Relaxed structures from a DFT study of these cases:
- an N dangling bond (backed by two Si) with added CH3 near the interface of nitrided SiO2 on Si(001)
- an N dangling bond (backed by two Si) near the interface of nitrided SiO2 on Si(001)

They can include metastable forms and reference structures, such as a clean host or a free molecule. Learned potentials proposed many of the starting structures, and made any amorphous part.

A periodic cell (CH7N9O79Si169), relaxed in r2SCAN:
265
Lattice="12.1738 0 0 0 12.1738 0 0.1774 0.0424 29.7856" pbc="T T T"
O 0.763 5.756 0.13
O 4.895 9.848 0.147
O 7.12 2.53 0.252
Si 1.606 0.245 0.386
Si 10.71 11.686 0.355
Si 8.665 3.013 0.546
O 1.312 3.393 0.627
Si 4.05 5.372 0.577
Si 10.756 7.876 0.609
Si 6.389 10.375 0.605
Si 8.474 6.976 0.742
Si 3.447 9.282 0.713
Si 5.678 1.939 0.767
Si 0.075 6.33 1.548
Si 9.753 1.239 1.713
Si 1.43 2.195 1.737
Si 10.951 9.856 1.847
Si 8.58 4.934 1.891
Si 3.765 7.294 1.875
Si 7.352 8.645 1.913
Si 6.098 0.03 2.021
Si 4.854 3.705 2.001
Si 2.437 10.915 1.986
Si 11.632 1.828 3.071
Si 10.549 5.419 3.076
Si 1.839 6.754 3.121
Si 8.019 0.607 3.232
Si 3.058 2.971 3.284
Si 6.744 4.339 3.259
Si 5.559 7.921 3.253
Si 9.163 9.276 3.267
Si 0.609 10.287 3.266
Si 4.244 11.631 3.323
Si 9.852 7.31 4.448
Si 0.033 0.024 4.524
Si 11.053 3.634 4.513
Si 2.417 4.889 4.503
Si 7.379 2.466 4.557
Si 6.148 6.125 4.636
Si 1.256 8.491 4.602
Si 4.897 9.753 4.59
Si 3.698 1.241 4.705
Si 8.575 11.022 4.676
Si 9.213 3.072 5.899
Si 0.649 4.275 5.919
Si 4.263 5.489 5.897
Si 8.031 6.726 5.892
Si 11.598 7.905 5.924
Si 3.086 9.125 5.945
Si 1.829 0.616 5.96
Si 5.571 1.856 5.966
Si 6.722 10.375 5.958
Si 10.432 11.608 5.965
Si 6.138 0.019 7.322
Si 9.808 1.262 7.295
Si 1.258 2.467 7.298
Si 4.915 3.69 7.288
Si 8.603 4.902 7.273
Si 12.212 6.095 7.29
Si 3.689 7.297 7.296
Si 7.379 8.534 7.276
Si 11.02 9.746 7.29
Si 2.467 10.953 7.294
Si 7.985 0.625 8.646
Si 6.753 4.31 8.631
Si 5.538 7.91 8.631
Si 9.187 9.151 8.65
Si 4.296 11.576 8.649
Si 11.62 1.866 8.666
Si 3.09 3.068 8.652
Si 10.405 5.511 8.662
Si 1.865 6.702 8.66
Si 0.667 10.332 8.665
Si 3.683 1.23 9.995
Si 7.369 2.465 9.969
Si 11.03 3.701 10.015
Si 2.505 4.898 10.034
Si 6.152 6.119 10.031
Si 9.788 7.334 10.031
Si 1.259 8.511 10.045
Si 4.9 9.732 9.995
Si 8.58 10.97 10.009
Si 0.061 12.182 9.986
Si 5.529 1.852 11.302
Si 9.193 3.092 11.329
Si 6.73 10.344 11.337
Si 10.425 11.569 11.344
Si 1.871 0.602 11.369
Si 0.682 4.284 11.389
Si 4.326 5.539 11.411
Si 7.973 6.72 11.406
Si 11.601 7.93 11.415
Si 3.086 9.124 11.399
Si 9.841 1.26 12.628
Si 6.081 12.182 12.637
Si 1.313 2.441 12.719
Si 4.986 3.674 12.684
Si 8.59 4.872 12.749
Si 12.221 6.093 12.762
Si 3.713 7.357 12.834
Si 7.341 8.554 12.751
Si 10.999 9.778 12.769
Si 2.426 10.94 12.754
Si 7.96 0.66 13.852
Si 11.652 1.815 14.046
Si 3.19 3.051 14.023
Si 4.271 11.559 14.046
Si 6.773 4.253 14.113
Si 10.419 5.419 14.129
Si 9.159 9.184 14.105
Si 1.831 6.731 14.152
Si 5.57 7.98 14.202
Si 0.616 10.357 14.2
Si 8.528 11.135 15.309
Si 3.756 1.227 15.392
Si 7.41 2.36 15.356
Si 2.53 4.839 15.371
Si 9.789 7.288 15.38
Si 12.192 0.052 15.536
Si 11.05 3.571 15.491
Si 6.168 6.048 15.499
Si 1.187 8.524 15.599
Si 4.964 9.885 15.558
Si 5.758 1.289 16.629
Si 9.367 2.418 16.662
Si 0.886 3.869 16.712
Si 4.178 5.817 16.73
Si 7.931 6.977 16.73
Si 6.621 11.233 16.702
Si 10.116 12.182 16.692
Si 1.867 0.917 16.755
Si 3.193 8.888 16.808
Si 11.383 8.075 16.881
H 10.791 9.441 16.936
O 3.715 7.354 17.035
O 7.253 8.495 17.019
O 1.393 2.407 17.292
H 5.588 1.853 17.995
O 0.735 4.9 17.966
O 2.325 12.153 18.027
O 9.014 3.236 18.085
O 4.248 5.162 18.228
N 9.964 11.348 18.243
N 3.016 9.486 18.45
O 0.417 10.463 18.365
N 7.19 10.813 18.365
Si 7.049 9.109 18.524
Si 1.952 10.784 18.821
Si 8.418 6.697 19.025
O 5.578 8.733 19.041
Si 8.48 11.681 19.099
Si 11.205 7.472 19.233
Si 11.204 10.575 19.198
O 8.201 1.111 19.275
O 8.15 8.293 19.414
Si 8.385 2.715 19.488
Si 0.856 5.233 19.541
O 7.155 5.862 19.574
Si 4.078 8.738 19.616
Si 3.823 5.59 19.741
N 9.963 6.213 19.663
O 0.443 6.802 19.726
O 6.914 3.305 19.881
O 3.72 7.192 19.95
N 10.968 9.02 20.047
O 2.354 4.979 20.084
O 11.899 4.353 20.294
O 1.939 10.993 20.423
O 11.362 11.698 20.378
Si 6.557 4.74 20.56
O 8.772 11.187 20.622
Si 10.379 4.81 20.687
O 4.957 4.928 20.694
N 9.413 3.311 20.765
O 4.043 9.615 20.984
Si 10.118 11.687 21.417
Si 2.881 10.531 21.653
Si 10.713 9.013 21.781
O 7.343 4.988 21.96
O 9.915 0.921 22.086
O 10.489 5.357 22.231
O 9.386 8.206 22.228
Si 9.321 2.402 22.263
O 3.393 11.896 22.34
O 10.488 10.499 22.421
O 11.993 8.45 22.604
O 2.143 9.63 22.758
O 7.819 2.182 22.87
O 5.78 0.461 23.018
O 10.31 3.044 23.352
Si 7.05 5.63 23.415
Si 10.966 4.506 23.53
O 5.45 5.521 23.494
Si 4.257 0.291 23.562
O 0.4 4.42 23.611
O 7.449 7.193 23.59
Si 0.899 9.101 23.626
Si 8.733 8.189 23.723
Si 6.94 1.23 23.852
O 2.867 5.258 23.98
O 3.776 1.743 24.136
O 8.361 9.682 24.276
O 7.862 0.108 24.547
O 0.345 10.331 24.511
O 7.789 4.738 24.551
Si 4.337 5.447 24.631
O 1.34 7.931 24.645
Si 1.557 4.637 24.708
H 9.692 7.604 24.655
O 4.172 11.405 24.786
O 10.362 5.077 24.911
O 6.137 2.096 24.99
Si 8.702 11.03 25.127
O 10.257 11.501 25.074
Si 4.584 2.471 25.376
O 1.876 3.292 25.544
O 4.577 4.093 25.493
O 4.477 6.812 25.487
Si 8.983 4.635 25.65
Si 11.632 10.934 25.709
O 1.089 5.639 25.862
O 5.351 9.394 25.948
Si 0.842 7.202 26
Si 4.327 10.644 26.189
O 9.118 3.142 26.264
O 11.444 7.352 26.301
Si 5.229 7.854 26.48
O 0.325 12.028 26.52
H 6.804 0.844 26.55
O 2.939 9.96 26.697
O 8.342 10.77 26.686
O 6.696 7.32 26.816
O 11.214 9.832 26.802
N 3.799 2.033 26.882
O 8.694 5.642 26.859
Si 2.323 2.945 27.066
O 1.643 7.759 27.275
O 9.162 8.195 27.271
Si 10.763 8.392 27.324
O 4.773 11.722 27.331
H 6.86 2.367 27.447
C 7.059 1.298 27.493
O 10.943 1.626 27.534
Si 8.111 6.991 27.501
Si 9.502 2.296 27.605
Si 2.828 8.717 27.744
Si 12.309 0.837 27.797
N 8.44 1.005 27.849
O 1.247 1.988 27.753
O 4.251 7.922 27.774
O 2.361 4.257 28.041
Si 4.084 0.829 28.089
Si 8.558 11.499 28.121
H 6.441 0.868 28.252
O 11.305 8.163 28.816
O 2.794 0.239 28.871
O 9.483 3.35 28.854
O 9.965 11.209 28.874
O 7.91 6.774 29.076
O 7.377 10.882 29.054
H 5.159 5.589 29.216
O 4.883 1.564 29.304
O 2.562 9.193 29.252
N 0.205 0.098 29.384
Si 2.114 4.692 29.604

A periodic cell (CH7N9O79Si169), relaxed in HSE06:
265
Lattice="12.1738 0 0 0 12.1738 0 0.1774 0.0424 29.7856" pbc="T T T"
O 0.756 5.733 0.158
O 4.905 9.85 0.17
O 7.192 2.555 0.337
Si 1.64 0.249 0.401
Si 10.72 11.721 0.355
Si 8.728 3.043 0.618
Si 4.043 5.364 0.594
Si 10.763 7.883 0.635
Si 6.391 10.401 0.62
O 1.314 3.376 0.656
Si 3.458 9.277 0.718
Si 5.755 1.899 0.753
Si 8.494 6.979 0.769
Si 0.082 6.331 1.567
Si 9.796 1.252 1.759
Si 1.436 2.185 1.769
Si 10.946 9.876 1.845
Si 8.597 4.957 1.945
Si 3.771 7.291 1.886
Si 7.361 8.657 1.909
Si 4.867 3.669 1.968
Si 2.453 10.909 1.995
Si 6.117 0.025 2.065
Si 11.656 1.835 3.115
Si 10.568 5.438 3.108
Si 1.847 6.758 3.132
Si 8.045 0.608 3.256
Si 3.081 2.966 3.287
Si 6.738 4.33 3.26
Si 5.57 7.925 3.253
Si 9.169 9.286 3.27
Si 0.612 10.295 3.265
Si 4.25 11.632 3.343
Si 0.049 0.021 4.544
Si 11.069 3.645 4.536
Si 2.434 4.888 4.502
Si 9.862 7.325 4.459
Si 7.39 2.469 4.565
Si 6.151 6.123 4.632
Si 1.259 8.499 4.604
Si 4.908 9.75 4.597
Si 3.707 1.243 4.719
Si 8.589 11.02 4.694
Si 9.222 3.079 5.907
Si 0.669 4.279 5.928
Si 4.271 5.493 5.899
Si 8.037 6.725 5.888
Si 11.607 7.914 5.932
Si 3.093 9.126 5.946
Si 1.842 0.617 5.974
Si 5.583 1.856 5.973
Si 6.731 10.374 5.964
Si 10.446 11.607 5.978
Si 6.148 0.019 7.325
Si 9.818 1.265 7.298
Si 1.269 2.469 7.305
Si 4.924 3.692 7.287
Si 8.61 4.907 7.274
Si 0.051 6.1 7.291
Si 3.695 7.299 7.296
Si 7.385 8.531 7.275
Si 11.031 9.748 7.3
Si 2.48 10.952 7.299
Si 7.996 0.626 8.645
Si 6.76 4.313 8.629
Si 5.545 7.91 8.628
Si 9.194 9.149 8.648
Si 11.628 1.868 8.667
Si 3.101 3.07 8.654
Si 10.415 5.514 8.658
Si 1.873 6.704 8.661
Si 0.679 10.332 8.669
Si 4.307 11.576 8.651
Si 3.692 1.231 9.991
Si 7.377 2.467 9.963
Si 11.038 3.704 10.011
Si 2.512 4.9 10.032
Si 6.158 6.12 10.027
Si 9.796 7.333 10.026
Si 1.268 8.511 10.044
Si 4.909 9.731 9.991
Si 8.587 10.969 10.003
Si 0.071 12.184 9.983
Si 5.539 1.852 11.294
Si 9.2 3.094 11.321
Si 6.738 10.344 11.329
Si 10.433 11.566 11.334
Si 1.881 0.602 11.362
Si 0.688 4.286 11.384
Si 4.333 5.54 11.406
Si 7.98 6.72 11.399
Si 11.607 7.93 11.409
Si 3.095 9.124 11.393
Si 9.848 1.259 12.611
Si 6.087 12.181 12.627
Si 1.321 2.441 12.707
Si 4.995 3.673 12.673
Si 8.597 4.873 12.74
Si 7.349 8.554 12.74
Si 2.432 10.939 12.743
Si 12.223 6.094 12.756
Si 3.719 7.357 12.825
Si 11.005 9.776 12.759
Si 7.968 0.657 13.835
Si 11.657 1.813 14.026
Si 3.2 3.047 14.008
Si 4.278 11.555 14.033
Si 6.78 4.251 14.101
Si 10.42 5.422 14.123
Si 1.835 6.732 14.139
Si 9.166 9.18 14.092
Si 5.577 7.979 14.189
Si 0.622 10.355 14.185
Si 7.416 2.354 15.334
Si 2.537 4.836 15.349
Si 8.537 11.134 15.289
Si 3.761 1.221 15.376
Si 9.786 7.292 15.377
Si 12.195 0.053 15.514
Si 11.055 3.565 15.47
Si 6.173 6.049 15.482
Si 4.973 9.881 15.543
Si 1.19 8.524 15.585
Si 5.767 1.279 16.602
Si 9.371 2.413 16.639
Si 1.866 0.914 16.735
Si 0.893 3.863 16.684
Si 4.182 5.817 16.708
Si 7.921 6.984 16.727
Si 6.633 11.226 16.676
Si 10.121 12.184 16.67
Si 3.199 8.886 16.79
Si 11.382 8.093 16.867
H 10.788 9.46 16.906
O 3.721 7.354 17.004
O 7.226 8.491 17.017
O 1.396 2.403 17.266
O 0.752 4.905 17.926
H 5.596 1.842 17.966
O 2.311 12.141 18.003
O 9.017 3.238 18.056
O 4.257 5.164 18.205
N 9.97 11.358 18.223
O 0.409 10.441 18.344
N 7.202 10.82 18.339
N 3.016 9.482 18.43
Si 7.044 9.12 18.517
Si 1.942 10.773 18.797
Si 8.416 6.706 19.019
O 5.577 8.775 19.058
Si 8.487 11.697 19.072
O 8.202 1.125 19.238
Si 11.201 7.479 19.216
Si 11.199 10.571 19.179
O 8.145 8.3 19.397
Si 8.385 2.726 19.459
Si 0.86 5.237 19.5
O 7.174 5.871 19.601
N 9.966 6.221 19.639
Si 4.07 8.741 19.606
Si 3.83 5.589 19.716
O 0.439 6.801 19.69
O 6.919 3.317 19.862
O 3.733 7.189 19.919
N 10.952 9.021 20.037
O 2.356 4.989 20.05
O 11.901 4.346 20.233
O 1.917 10.978 20.395
O 11.373 11.696 20.351
Si 6.562 4.74 20.565
Si 10.392 4.81 20.649
O 8.78 11.225 20.599
N 9.411 3.325 20.737
O 4.961 4.93 20.674
O 3.997 9.592 20.988
Si 10.132 11.712 21.389
Si 2.831 10.51 21.639
Si 10.675 9.03 21.77
O 9.963 0.955 22.047
O 7.329 4.964 21.98
Si 9.31 2.409 22.232
O 10.538 5.353 22.186
O 9.334 8.254 22.227
O 3.329 11.874 22.329
O 10.475 10.523 22.396
O 11.935 8.451 22.609
O 2.076 9.623 22.742
O 7.8 2.129 22.795
O 5.722 0.427 22.945
O 10.25 3.078 23.347
Si 7.057 5.607 23.439
Si 4.215 0.256 23.536
Si 10.968 4.513 23.503
O 5.456 5.516 23.513
O 0.395 4.375 23.63
O 7.468 7.166 23.618
Si 0.844 9.1 23.625
Si 8.719 8.204 23.736
Si 6.892 1.189 23.764
O 2.852 5.265 24.001
O 3.706 1.686 24.135
O 8.321 9.675 24.331
O 7.814 0.093 24.491
O 0.294 10.323 24.522
O 7.804 4.715 24.576
Si 4.332 5.427 24.637
H 9.716 7.642 24.639
O 1.292 7.933 24.642
Si 1.545 4.634 24.726
O 4.173 11.358 24.749
O 6.066 2.063 24.869
O 10.364 5.149 24.851
Si 8.652 11.051 25.142
O 10.212 11.498 25.079
Si 4.543 2.437 25.339
O 4.56 4.055 25.463
O 4.489 6.768 25.521
O 1.891 3.304 25.573
Si 9.032 4.682 25.65
Si 11.588 10.94 25.715
O 1.052 5.647 25.861
O 5.333 9.355 25.93
Si 0.815 7.211 26.006
Si 4.327 10.617 26.16
H 7.417 2.102 26.315
O 9.293 3.236 26.323
O 11.426 7.378 26.33
Si 5.221 7.831 26.497
O 0.281 12.041 26.512
O 2.941 9.961 26.701
O 8.284 10.892 26.71
O 8.716 5.699 26.838
O 11.184 9.859 26.832
N 3.823 2.021 26.884
O 6.685 7.324 26.874
H 6.507 0.813 27.032
Si 2.346 2.926 27.085
C 7.174 1.636 27.247
O 1.636 7.771 27.267
O 9.141 8.236 27.294
O 4.796 11.701 27.283
Si 10.743 8.417 27.35
Si 8.115 7.013 27.525
O 10.97 1.642 27.63
O 1.283 1.946 27.746
Si 9.565 2.372 27.68
Si 2.823 8.72 27.746
Si 12.325 0.824 27.813
O 4.236 7.916 27.779
N 8.397 1.148 27.871
H 6.666 2.371 27.862
Si 4.169 0.813 28.077
O 2.366 4.225 28.076
Si 8.492 11.641 28.141
O 11.282 8.178 28.838
O 2.893 0.311 28.94
O 9.556 3.406 28.937
O 9.913 11.354 28.885
O 7.955 6.755 29.096
O 7.345 10.977 29.079
O 5.145 1.444 29.2
H 5.131 5.596 29.222
O 2.574 9.199 29.255
N 0.244 0.076 29.389
Si 2.108 4.673 29.632
